Computed values

DFT-HSE06 run on trigonal ordered Hf₀.₆Ti₀.₄S₀.₂Se₁.₈ (space group P3m1) finished: computed smallest direct gap = 0.814 eV
HSE06+D3(BJ) run on ZrHf2S3Se3 (space group P3m1), on the lattice of ZrPt2S3Se3 finished: computed smallest direct gap = 1.016 eV
r2SCANh run on BaTe (space group Pm-3m), at 3 GPa finished: computed smallest direct gap = 1.838 eV
TPSS run on KYSSe (space group R3m) finished: computed smallest direct gap = 2.905 eV